Calculations on a (10-10) film of CoPt2O6 (about 13 Å thick (on the ordered crystal's own axes)) with BEEF-vdW yield a net spin moment of 0.33 μ_B/atom.
Calculations on the neutral Vac_Y defect (14-fold site) in Y3Sb (P1) (supercell of 32 atoms) with DFT (r2SCAN) yield an electronic DOS in a window of about ±0.4 eV centered on the Fermi energy of 1.239 states/eV per atom.
Calculations on the neutral Vac_Te defect (site 2 of 2) in Ge6S3SeTe2 (Pm) (supercell size: 24 atoms, reference: pure elements) with SevenNet-l3i5 (machine-learned potential) (remark: doubtful: it relaxed to a cell whose proportions differ from the given one's by over 8%) yield a defect formation enthalpy ΔHf of 1.41 eV.
Calculations on RbKMg2BiSb (Imm2) with DFT (r2SCAN) yield a mass per unit volume of 4.101 g/cc, an average nearest-neighbor distance of 3.192 Å, a unit-cell parameter a of 6.917 Å, a cell parameter along the b axis of 6.920 Å, a c-axis lattice parameter of 17.05 Å and an average bond length from Bi to its 4 closest atoms of 2.990 Å.
Calculations on UHg2(10-10) (P6/mmm) (13.2-Å-thick slab) with DFT (PBEsol) yield a calculated electronic band gap of 0.00 eV.
With DFT (PBEsol), we obtain for a (100) thin film of PdCu8 (film thickness ~12 Å, {110}-oriented with respect to the parent cubic axes, Au in place of the outermost Cu) an average nearest-neighbor distance of 2.517 Å, a height difference Δz between the highest and lowest atoms of 10.77 Å and a separation between a replacement atom and the closest atom in the rest of the thin film of 2.615 Å.
With DFT (r2SCAN), we obtain for TiZr4In (P2/m) an electronic DOS in a window of about ±0.4 eV centered on the Fermi energy of 1.195 states/eV per atom, a GH of 40.05 GPa, an isotropic Young's modulus in the Voigt–Reuss–Hill (VRH) scheme of 105.7 GPa, a Voigt-Reuss-Hill Poisson ratio ν_VRH of 0.320, a polycrystalline P-wave velocity of 4.756 km s⁻¹ and a transverse acoustic velocity vT in polycrystalline form of 2.448 km s⁻¹.
Calculations on Pb substituting for In (site 4 of 6) in Au5Ag2In6Sb2 (P1) (1 in 12) with MACE-MPA-0 (machine-learned potential) yield an energy of substitution of 0.26 eV.
Calculations on HCuOF (P2_1/c) with TM yield a maximum spin magnetic moment on a single atom of 0.670 μB.
With hybrid DFT (HSE06), we obtain for the In_Sn defect (site 2 of 2) in Pb3Sn3Se2Te4 (C2/m) (with 11.1% indium) a calculated E_gap (HOMO-LUMO) of 0.000 eV.
With revTPSS, we obtain for Pb2SnS3(010) (Pmmn) (18.6-Å-thick slab) a calculated minimum vertical band gap of 1.218 eV.
Calculations on MgHg2SSe2 (Cmc21) with DFT (LDA) (remark: doubtful: the gap is so narrow that the bands may be inverted) yield a harmonic mean of the directional hole effective masses of 0.092 m_0.
Calculations on the (10-10) facet of scandium monosulfide (ScS) (P6_3/mmc) (6.1-Å-thick slab) with rev-vdW-DF2 (remark: doubtful: it includes the strain energy of another functional's geometry) yield a surface energy per unit area of 1.11 J m⁻².
Calculations on a (110) thin film of CdSnSb2 (thickness ≈ 14 Å, As substituted for the outermost Sb) with hybrid DFT (HSE06) yield a calculated electronic band gap of 0.69 eV.
Calculations on a neutral Cu vacancy in Mg2IrCuO6 (R3) (40-atom cell, from the pure elements) with hybrid DFT (HSE06) (remark: doubtful: it includes the strain energy of another functional's geometry) yield a defect formation enthalpy ΔHf of 2.42 eV.
With hybrid DFT (HSE06), we obtain for MnCu2Ga (Fm-3m) an electronic DOS in a window of about ±0.2 eV centered on the Fermi energy of 0.238 states/eV per atom, a spin polarization P close to the Fermi level of -13.16 % and a maximum spin magnetic moment on a single atom of 4.144 μB.
With DFT (r2SCAN), we obtain for TiMo3Se5Te3 (P1) an electronic DOS in a window of about ±0.4 eV centered on the Fermi energy of 0.361 states/eV per atom.
With DFT (PBEsol), we obtain for Ga4AlSb5 (I-4) a K0 of 52 GPa.
With MGGAC, we obtain for a (10-10) thin film of PrCd2 (thickness ≈ 9 Å, Li substituted for the outermost Cd) a net spin moment of 1.16 μ_B/atom.
Calculations on the neutral Rh_Ir defect in Ca2IrRh3 (R-3m) (supercell of 24 atoms) with hybrid DFT (HSE06) yield an electronic DOS in a window of about ±0.4 eV centered on the Fermi energy of 0.503 states/eV per atom.
With DFT (PBEsol), we obtain for Cd2SSe(110) (I4_1/amd) (5.9-Å-thick slab) an electronic DOS in a window of about ±0.2 eV centered on the Fermi energy of 0.374 states/eV per atom.
With hybrid DFT (HSE06), we obtain for Cu3BiSe4 (Pmn2_1) (remark: doubtful: it includes the strain energy of another functional's geometry) a formation energy per atom of -0.20 eV atom⁻¹.
With DFT (PBEsol), we obtain for the Lu_Ru defect in orthorhombic ruthenium diboride (1 of 8 replaced) an energy of substitution of 1.85 eV.
Calculations on NpNi2Ge2(100) (I4/mmm) (8.0-Å-thick slab) with DFT (PBEsol) (remark: not the ground state) yield a calculated electronic band gap of 0.00 eV.